With r2SCAN + Kubo-Greenwood on PBEsol geometries, we obtain for Zr randomly substituted for Si in zirconium disilicide in Cmcm, no. 63 (2.9 defects per 100 lattice sites, i.e. 4% of the Si sublattice, static lattice, directionally averaged) (remark: not checked against measurements; many defects may have changed form on relaxing) an electrical resistivity in the T → 0 limit of 147 μΩ-cm and a ρ_res/c (c = defect concentration) of 50 μΩ cm per % of sites.

Calculations on Si randomly substituted for Co in cobalt in P6₃/mmc, no. 194 (3.1 defects per 100 lattice sites, initialized ferromagnetically, no phonons, orientationally averaged, Mott two-current model without spin mixing) with PBEsol + Kubo-Greenwood (remark: not checked against measurements; the extrapolation to zero broadening is over 20% unsure; spin mixing could raise it; functionals differ widely on it) yield an electrical resistivity in the T → 0 limit of 12.2 μΩ-cm and a ρ_res/c (c = defect concentration) of 3.9 μΩ cm per % of sites.

Calculations on randomly located oxygen interstitial defects (O_i) in Ru₂Al₃ in I4/mmm, no. 139 (concentration of 12.0 per 100 host sites, no thermal vibrations, isotropic average) with PBEsol + Kubo-Greenwood (remark: not checked against measurements; a cell changed shape, which a film might not allow) yield an electrical resistivity in the T → 0 limit of 67.5 μΩ-cm and a ρ_res/c (c = defect concentration) of 5.6 μΩ cm per % of sites.

With LDA + Kubo-Greenwood on PBEsol geometries, we obtain for randomly located hydrogen interstitial defects (H_i) in iridium in Fm3̄m, no. 225 (concentration of 12.0 per 100 host sites, no thermal vibrations, isotropic average) (remark: not checked against measurements; spin-orbit coupling, which is left out, would probably raise it) an electrical resistivity in the T → 0 limit of 2.6 μΩ-cm and a ρ_res/c (c = defect concentration) of 0.22 μΩ cm per % of sites.

With PBEsol + Kubo-Greenwood, we obtain for Cl randomly substituted for Rh in rhodium aluminide in Pm3̄m, no. 221 (2.8 defects per 100 lattice sites, i.e. 6% of the Rh sublattice, static lattice, directionally averaged) (remark: not checked against measurements; many defects may have changed form on relaxing) an electrical resistivity in the T → 0 limit of 144 μΩ-cm and a ρ_res/c (c = defect concentration) of 51 μΩ cm per % of sites.

Calculations on randomly placed Ni atoms on Al sites in Ni2Al3 in P-3m1 (6.0 per 100 lattice sites, or 10% of the Al sites, atoms at rest, averaged over directions) with PBEsol + Kubo-Greenwood (remark: not checked against measurements) yield an electrical resistivity in the T → 0 limit of 52.8 μΩ-cm and a ρ_res/c (c = defect concentration) of 8.8 μΩ cm per % of sites.

With PBEsol + Kubo-Greenwood, we obtain for amorphous Ir65C35 (melt-quenched, atoms at rest) (remark: the same calculation in r2SCAN missed its lab check on glasses; some light atoms bonded to each other; a learned potential made the glass) a residual (temperature-independent) part of the resistivity of 161 μΩ-cm.

Calculations on Ti randomly substituted for Si in titanium disilicide in Fddd, no. 70 (6.2 defects per 100 lattice sites, i.e. 9% of the Si sublattice, static lattice, directionally averaged) with LDA + Kubo-Greenwood on PBEsol geometries (remark: not checked against measurements) yield an electrical resistivity in the T → 0 limit of 130 μΩ-cm and a ρ_res/c (c = defect concentration) of 21 μΩ cm per % of sites.

With PBEsol + Kubo-Greenwood, we obtain for randomly placed Si atoms on Ti sites in TiC in Fm-3m (2.9 per 100 lattice sites, or 6% of the Ti sites, atoms at rest, averaged over directions) (remark: not checked against measurements; the extrapolation to zero broadening is over 20% unsure; the cells have too few levels near the Fermi level for a sure extrapolation; unreliable and perhaps mostly an artifact, as the method gives even the perfect crystal a sizable resistivity; functionals differ widely on it) an electrical resistivity in the T → 0 limit of 18.7 μΩ-cm and a ρ_res/c (c = defect concentration) of 6.5 μΩ cm per % of sites.

With LDA + Kubo-Greenwood on PBEsol geometries, we obtain for randomly located hydrogen interstitial defects (H_i) in scandium trialuminide in Pm3̄m, no. 221 (concentration of 12.0 per 100 lattice sites, initially placed at the site identified by a DFT search, no lattice vibrations, isotropic average) (remark: not checked against measurements; the interstitials may not be on their most stable site; another site could change it twofold or more) an electrical resistivity in the T → 0 limit of 20.7 μΩ-cm and a ρ_res/c (c = defect concentration) of 1.7 μΩ cm per % of sites.

With r2SCAN + Kubo-Greenwood on PBEsol geometries, we obtain for randomly placed Ca atoms on Al sites in Al4Ca in I4/mmm (6.0 per 100 lattice sites, or 8% of the Al sites, atoms at rest, averaged over directions) (remark: not checked against measurements; the lattice partly rebuilt itself on relaxing) an electrical resistivity in the T → 0 limit of 164 μΩ-cm and a ρ_res/c (c = defect concentration) of 27 μΩ cm per % of sites.

Calculations on Pt randomly substituted for Si in platinum silicide in Pnma, no. 62 (12.0 defects per 100 lattice sites, i.e. 24% of the Si sublattice, static lattice, directionally averaged) with LDA + Kubo-Greenwood on PBEsol geometries (remark: not checked against measurements; the perfect host distorts too; part may come from the host's own distortion; the lattice partly rebuilt itself on relaxing; a cell changed shape, which a film might not allow) yield an electrical resistivity in the T → 0 limit of 161 μΩ-cm and a ρ_res/c (c = defect concentration) of 13 μΩ cm per % of sites.